Computed values

According to TASK, CaGa₂SiN₄ (I4̄2m) has a calculated energy band gap of 2.95 eV.